Calculated properties

* tetragonal TcNi [P4/mmm, no. 123]: r2SCAN volume 12.4 Å³ per atom
* trigonal Bi$_{4}$As$_{2}$Se$_{3}$ [P-3m1, no. 164]: r2SCAN bulk modulus 31 GPa
* rhombohedral RbHoTe$_{2}$ [R-3m, no. 166]: r2SCAN+rVV10 volume 36.5 Å³ per atom
* tetragonal Ti$_{5}$Ir$_{3}$ [P4/mmm, no. 123]: r2SCAN volume 15.2 Å³ per atom
* monoclinic Ga$_{2}$AlAsTe$_{3}$ [Pc, no. 7]: HSE06 calculated band gap 1.07 eV
* trigonal SiAs$_{4}$Te$_{7}$ [P-3m1, no. 164]: r2SCAN+D4 formation energy 0.05 eV per atom
* tetragonal ordered Sn$_{0.25}$Ge$_{0.5}$Si$_{0.25}$ [I-42d, no. 122]: HSE06 calculated band gap 0.97 eV
* triclinic Ba$_{24}$Sr$_{11}$VO$_{36}$ [P1, no. 1]: r2SCAN (remark: the magnetic order is undecided) net magnetic moment 0.04 μB per atom